compound	system	functional	remark	smallest eigenvalue of the on-site force-constant matrix of H [eV/Å²]	intermediate principal value of the onsite force-constant tensor Φii of the hydrogen atom [eV/Å²]	maximum principal value of the onsite force-constant tensor Φii of the hydrogen atom [eV/Å²]
zinc-blende boron phosphide	H substitutional on P, q = +2, with off-site relaxation of the hydrogen atom	HSE06	from a small supercell, whose images affect the defect strongly	2.3	2.3	15.8